Computed values

Q: What does binary-encounter-Bethe (BEB) theory on Hartree-Fock orbitals with an ωB97M-V threshold give for gaseous SnF3(NH2) (name: amidotrifluorotin) (remark: not checked against measurements)?
A: The peak electron-impact total ionization cross section (TICS) is 7.74 Å² and the electron energy at the ionization cross section maximum is 104 eV.

Task: estimate the binary-encounter-Bethe (BEB) theory on Hartree-Fock orbitals with an ωB97M-V threshold result for gaseous RhF (name: rhodium monofluoride) (remark: not checked against measurements; Hartree-Fock's electronic state may differ from DFT's).
Answer: peak electron-impact total ionization cross section (TICS) 6.71 Å² and electron energy at the ionization cross section maximum 92 eV

Q: What does binary-encounter-Bethe (BEB) theory on Hartree-Fock orbitals with an ωB97M-V threshold give for gaseous SiHF2 (name: difluorosilyl radical)?
A: The peak electron-impact total ionization cross section (TICS) is 4.78 Å².

Task: estimate the binary-encounter-Bethe (BEB) theory on Hartree-Fock orbitals with an ωB97M-V threshold result for gaseous Si(iBu)F2 (name: difluoro(isobutyl)silicon) (remark: not checked against measurements).
Answer: peak electron-impact total ionization cross section (TICS) 14.4 Å² and electron energy at the ionization cross section maximum 84 eV